GeSb₂Se₆ in #162 was studied in r²SCAN+rVV10, where its formation enthalpy equals -0.17 eV/atom.
Within r²SCAN+rVV10, the (114) Cr₃Mn₂ surface in #139 is found to have a surface energy γ of 2.35 J m-2.
Within DFT-HSE06, CuFe₂S₂Se₂Tl in #3 is found to have a calculated electronic band gap of 1.61 eV.
Within r²SCAN+rVV10, HfRu2Se6 in Pnnm is found to have a mass per unit volume of 7.80 g/cm3, an energy above the convex hull of competing phases of 224 meV/atom, an atomisation energy per atom of 4.69 eV/atom and an electronic density of states at the Fermi level N(EF) of 0.40 per eV per atom.
Within DFT-r2SCAN, MoO₅Sc₂ in #2 is found to have a calculated direct band gap of 0.66 eV.
the (001) GaO₃₀V₁₂ surface in #25 was studied in DFT-r2SCAN, where its surface energy γ equals 0.09 J m-2.
Within r²SCAN+rVV10, Al₂HfS₅ in #186 is found to have a formation enthalpy of -1.44 eV/atom.
Within DFT-r2SCAN, CMn₅Si₃ in #193 is found to have a bulk modulus K of 159 GPa.